Compound	Symmetry	System	Functional	Remark	Average change in bond distances from the unrelaxed bulk cut to the optimized geometry [%]	Maximum internuclear distance across the wire [Å]
TiSi2	Cmcm, orthorhombic	free-standing [001] NW (diameter 0.45 nm), 4 atoms per unit cell, composition TiSi3	DFT (r2SCAN)	partly reconstructed from the ideal cut; magnetic here, unlike the bulk, perhaps spuriously	-1.9	2.9